compound  space group  method  remark  structural energy difference relative to the C2/m form [meV atom⁻¹]
ordered Mg0.5Zn0.5O  No. 166  revPBE  doubtful: it includes the strain energy of another functional's geometry  3.04